DFT results

* zirconium nickel silicide ZrNi$_3$Si$_8$ (C222, orthorhombic): GGA-PBE density of states within about 0.4 eV of the Fermi level 0.483 states/eV per atom
* tantalum niobium carbide TaNbC$_2$ (P$\bar{6}$, hexagonal): GGA-PBE volume 12 Å³ per atom
* rubidium tantalum niobium oxide Rb$_2$TaNbO$_6$ (P4/mmm, tetragonal): DFT-LDA elastic constant C33 448.1 GPa, elastic constant C44 110.1 GPa, Poisson's ratio (Hill average) 0.236, longitudinal speed of sound in a polycrystal 7.414 km/s, transverse speed of sound in a polycrystal 4.359 km/s, elastic Debye temperature 616.1 K
* tin oxide SnO$_2$ (P6$_4$22, hexagonal): r²SCAN density 3.670 g/cm³, mean distance to the nearest neighbour 1.925 Å, lattice constant a 5.989 Å, lattice constant c 6.586 Å, mean distance from the Sn site to its 4 nearest neighbours 1.925 Å [observed: SnO2 (cassiterite, P42/mnm): density = 6.95 g/cm³ (single crystal)]
* Ni-Cu compound NiCu$_3$ (Fm$\bar{3}$m, cubic): GGA-PBE (remark: without LO-TO splitting) highest zone-center phonon frequency 245 cm⁻¹
* TaMoSe4 (P-3m1): GGA-PBE density of states within about 0.4 eV of the Fermi level 0.349 states/eV per atom
* pyrochlore Y2Hf2O7 (Fd-3m), at 4 GPa: GGA-PBEsol lattice constant a 10.31 Å, density 7.831 g/cm³, mean distance to the nearest neighbour 2.096 Å, shortest distance from O to its first shell of neighbours 2.045 Å, longest distance from O to its first shell of neighbours 2.233 Å, change in volume -2.082 %
* VSn$_3$S$_7$Se (P3m1, trigonal), +1% (0001) biaxial strain: r²SCAN density of states within about 0.4 eV of the Fermi level 0.265 states/eV per atom, spin polarisation near the Fermi level 78.17 %, largest spin moment on one atom 1.465 μB
* scandium iridium silicide ScIrSi$_3$ (I4mm, tetragonal), +4.5% [110] uniaxial strain: GGA-PBEsol mean transverse strain -1.491 %
* ZrO2 (P42/nmc), at 8 GPa: GGA-PBEsol (remark: doubtful) lattice constant a 3.540 Å, lattice constant c 5.074 Å, mean distance to the nearest neighbour 2.066 Å, mean distance from the Zr site to its 8 nearest neighbours 2.184 Å [observed: ZrO2 (tetragonal, P42/nmc) at ambient pressure: a = 5.11 Å (face-centred fluorite-type cell)]
* Fe-Pt-Pd-Ni compound Fe$_2$PtPdNi$_4$ (Pmmm, orthorhombic): GGA-PBE density of states within about 0.2 eV of the Fermi level 0.724 states/eV per atom, spin polarisation near the Fermi level -60.29 %, largest spin moment on one atom 3.065 μB
* cubic BaZrO$_3$ (Pm$\bar{3}$m, cubic), biaxially strained by +3% in the (001) plane, cell otherwise fixed: rigid-ion Morse (force field) energy relative to the unstrained cell 33.59 meV/atom, mean in-plane stress, positive in tension 11.07 GPa